r2SCAN gives La8CoRu2 in #12 an ε_2 at 3 eV excluding the intraband (Drude) term of 13 and an ε_2 at 5 eV excluding the intraband (Drude) term of 5.5.
r2SCAN gives YFe4Al in F-43m an ε_2 at 0.5 eV excluding the intraband (Drude) term of 123, an ε_2 at 0.75 eV excluding the intraband (Drude) term of 92, an ε_2 at 1 eV excluding the intraband (Drude) term of 34, an ε_2 at 1.25 eV excluding the intraband (Drude) term of 22, an ε_2 at 1.5 eV excluding the intraband (Drude) term of 21 and an ε_2 at 2 eV excluding the intraband (Drude) term of 19.
r2SCAN predicts that TaMo3 in #11 has an ε_2 at 0.5 eV excluding the intraband (Drude) term of 73, an ε_2 at 0.75 eV excluding the intraband (Drude) term of 47, an ε_2 at 1 eV excluding the intraband (Drude) term of 40, an ε_2 at 1.25 eV excluding the intraband (Drude) term of 39, an ε_2 at 1.5 eV excluding the intraband (Drude) term of 34 and an ε_2 at 2 eV excluding the intraband (Drude) term of 27.
r2SCAN+rVV10 predicts that LaYAg2Bi4 in P4mm has an ε_2 at 3 eV excluding the intraband (Drude) term of 17 and an ε_2 at 5 eV excluding the intraband (Drude) term of 6.7.
r2SCAN predicts that Ca2IrPtGe4 in #38 has an ε_2 at 0.5 eV excluding the intraband (Drude) term of 39, an ε_2 at 0.75 eV excluding the intraband (Drude) term of 33, an ε_2 at 1 eV excluding the intraband (Drude) term of 26, an ε_2 at 1.25 eV excluding the intraband (Drude) term of 15, an ε_2 at 1.5 eV excluding the intraband (Drude) term of 12 and an ε_2 at 2 eV excluding the intraband (Drude) term of 13.
r2SCAN predicts that TaMo10 in #12 has an ε_2 at 0.5 eV excluding the intraband (Drude) term of 47, an ε_2 at 0.75 eV excluding the intraband (Drude) term of 24, an ε_2 at 1 eV excluding the intraband (Drude) term of 25, an ε_2 at 1.25 eV excluding the intraband (Drude) term of 26, an ε_2 at 1.5 eV excluding the intraband (Drude) term of 31 and an ε_2 at 2 eV excluding the intraband (Drude) term of 30.
r2SCAN predicts that CaIrGe2 in #63 has an ε_2 at 3 eV excluding the intraband (Drude) term of 7.8 and an ε_2 at 5 eV excluding the intraband (Drude) term of 6.3.
r2SCAN gives Sc3Rh2PdGa3 in #189 an ε_2 at 3 eV excluding the intraband (Drude) term of 14 and an ε_2 at 5 eV excluding the intraband (Drude) term of 7.5.
r2SCAN predicts that Zr2Ni2Cu2GaAl in #115 has an ε_2 at 0.5 eV excluding the intraband (Drude) term of 3.9, an ε_2 at 0.75 eV excluding the intraband (Drude) term of 49, an ε_2 at 1 eV excluding the intraband (Drude) term of 40, an ε_2 at 1.25 eV excluding the intraband (Drude) term of 29, an ε_2 at 1.5 eV excluding the intraband (Drude) term of 22 and an ε_2 at 2 eV excluding the intraband (Drude) term of 14.
r2SCAN gives dicopper tin trisulfide (Cu2SnS3) in #36 an ε_2 at 0.5 eV excluding the intraband (Drude) term of 4.2, an ε_2 at 0.75 eV excluding the intraband (Drude) term of 4.3, an ε_2 at 1 eV excluding the intraband (Drude) term of 5.6, an ε_2 at 1.25 eV excluding the intraband (Drude) term of 5.5, an ε_2 at 1.5 eV excluding the intraband (Drude) term of 4.9 and an ε_2 at 2 eV excluding the intraband (Drude) term of 7.8.
r2SCAN predicts that Ir3Ge7 in #229 has an ε_2 at 0.5 eV excluding the intraband (Drude) term of 1.6, an ε_2 at 0.75 eV excluding the intraband (Drude) term of 13, an ε_2 at 1 eV excluding the intraband (Drude) term of 12, an ε_2 at 1.25 eV excluding the intraband (Drude) term of 15, an ε_2 at 1.5 eV excluding the intraband (Drude) term of 20 and an ε_2 at 2 eV excluding the intraband (Drude) term of 18.
r2SCAN predicts that Nb5Mo4Cu in #123 has an ε_2 at 0.5 eV excluding the intraband (Drude) term of 130, an ε_2 at 0.75 eV excluding the intraband (Drude) term of 71, an ε_2 at 1 eV excluding the intraband (Drude) term of 52, an ε_2 at 1.25 eV excluding the intraband (Drude) term of 42, an ε_2 at 1.5 eV excluding the intraband (Drude) term of 32 and an ε_2 at 2 eV excluding the intraband (Drude) term of 26.